Computed values

| Compound | Space group | System | Method | Remark | Result |
|---|---|---|---|---|---|
| TiCo3 | C2/m | - | r2SCAN | doubtful | lattice parameter a 8.777 Å; cell parameter along the b axis 5.068 Å; cell length c 6.922 Å |
| Au4Ga3Sb3 | P3m1, no. 156 | Ag_Au defect (site 3 of 4), 1 of 12 replaced | r2SCAN | - | lattice parameter a 4.418 Å; cell length c 13.11 Å; mean distance between the dopant and its 8 nearest neighbours 2.787 Å; volumetric strain based on volume per atom 0.174 % |
| NaH2I | P21/m, no. 11 | - | r²SCAN+D3(BJ) | - | lattice parameter a 4.421 Å; cell parameter along the b axis 4.447 Å; cell length c 9.395 Å |
| SrV2O6 | C2/m | Ag substituting for Sr, 1 in 6 | r2SCAN | - | lattice parameter a 9.300 Å; cell parameter along the b axis 3.621 Å; cell length c 7.290 Å; mean distance between the dopant and its 6 nearest neighbours 2.304 Å; volumetric strain based on volume per atom -1.587 % |
| Na2YScSe4 | P2/m | - | HSE06 | - | lattice parameter a 6.976 Å; cell parameter along the b axis 4.028 Å; cell length c 7.320 Å; β angle of the conventional unit cell 108.5 deg |
| wolframite-type NiMoO4 | P2/c | Pd substituting for Mo, 1 in 4 | PBEsol | - | lattice parameter a 4.417 Å; cell parameter along the b axis 5.500 Å; cell length c 4.913 Å; mean distance between the dopant and its 6 nearest neighbours 2.009 Å; volumetric strain based on volume per atom -2.883 % |
| ZrTiPd2Cu2In2 | P-4m2, no. 115 | Ge_In defect (14-fold site), 1 of 8 replaced | r2SCAN | - | lattice parameter a 4.473 Å; cell length c 6.502 Å; mean distance between the dopant and its 14 nearest neighbours 2.932 Å; volumetric strain based on volume per atom -0.981 % |
| Ca5ZnO6 | C2/m, no. 12 | Hg_Zn defect, 1 of 4 replaced | r2SCAN | - | lattice parameter a 5.798 Å; cell parameter along the b axis 10.05 Å; cell length c 5.792 Å; mean distance between the dopant and its 6 nearest neighbours 2.454 Å; volumetric strain based on volume per atom 1.520 % |
| Rb2MgFeH6 | P-3m1 | - | HSE06 | - | lattice parameter a 6.015 Å; cell length c 4.783 Å; ρ 2.849 g/cm^3; mean nearest-neighbor separation 1.929 Å; avg. distance from Rb to its 9 NNs 2.981 Å |
| MgCdTe2 | P1 | Ag substituting for Cd (site 1 of 2), 1 in 8 | r2SCAN | - | lattice parameter a 4.593 Å; cell parameter along the b axis 7.956 Å; cell length c 7.942 Å; mean distance between the dopant and its 4 nearest neighbours 2.788 Å; volumetric strain based on volume per atom -0.611 % |
| Ag3NbSe2Te2 | Cmm2, no. 35 | - | r2SCAN | - | lattice parameter a 8.678 Å; cell parameter along the b axis 9.184 Å; cell length c 6.303 Å |
| Na5LaW4O16 | I41/a, no. 88 | Cd_Na defect (6-fold site), 1 of 10 replaced | HSE06 | - | lattice parameter a 11.75 Å; cell length c 11.55 Å; mean distance between the dopant and its 6 nearest neighbours 2.542 Å; volumetric strain based on volume per atom 1.051 % |
| SnSi4C2Ge3 | Cm, no. 8 | - | r2SCAN | - | lattice parameter a 6.357 Å; cell parameter along the b axis 18.51 Å; cell length c 3.542 Å |
| SrBi2S6 | P-31m, no. 162 | - | HSE06 | - | lattice parameter a 6.644 Å; cell length c 6.579 Å; ρ 4.609 g/cm^3; mean nearest-neighbor separation 2.646 Å; avg. distance from Bi to its 6 NNs 2.596 Å |
| SnGe6Si | Pm | - | r2SCAN | - | lattice parameter a 7.059 Å; cell parameter along the b axis 4.062 Å; cell length c 7.073 Å |
| Sc5Se4 | I4/m, no. 87 | P_Se defect, 1 of 12 replaced | r2SCAN | - | lattice parameter a 10.51 Å; cell length c 3.774 Å; mean distance between the dopant and its 6 nearest neighbours 2.626 Å; volumetric strain based on volume per atom -0.059 % |
| ordered RuGe0.5Sn0.5 | P4/mmm, no. 123 | - | r2SCAN | - | lattice parameter a 3.092 Å; cell length c 6.306 Å |
| titanium trialuminide (TiAl3) | P63/mmc, no. 194 | - | r2SCAN | - | lattice parameter a 5.531 Å; cell length c 4.712 Å |
| CaYPd8B2 | P-31m, no. 162 | - | r2SCAN | - | lattice parameter a 5.404 Å; cell length c 7.537 Å |
| WRh3 | P63/mmc, no. 194 | Ru_Rh defect, 1 of 18 replaced | r2SCAN | - | lattice parameter a 5.462 Å; cell length c 4.343 Å; mean distance between the dopant and its 12 nearest neighbours 2.700 Å; volumetric strain based on volume per atom -0.048 % |
| CsAlF4 | P-62m | Si substituting for Al, 1 in 6 | r2SCAN | - | lattice parameter a 9.718 Å; cell length c 3.710 Å; mean distance between the dopant and its 6 nearest neighbours 1.705 Å; volumetric strain based on volume per atom 5.504 % |
| Y4As3Te | P63/mmc, no. 194 | Cl_Te defect, 1 of 6 replaced | r2SCAN | - | lattice parameter a 4.154 Å; cell length c 27.50 Å; mean distance between the dopant and its 6 nearest neighbours 3.168 Å; volumetric strain based on volume per atom -0.669 % |
| YSc2In3N6 | Cm, no. 8 | - | r2SCAN | - | lattice parameter a 17.07 Å; cell parameter along the b axis 3.299 Å; cell length c 5.686 Å |
| B5As3Sb2 | C2 | Te substituting for Sb, 1 in 6 | r2SCAN | - | lattice parameter a 11.07 Å; cell parameter along the b axis 4.978 Å; cell length c 7.837 Å; mean distance between the dopant and its 4 nearest neighbours 2.285 Å; volumetric strain based on volume per atom 0.139 % |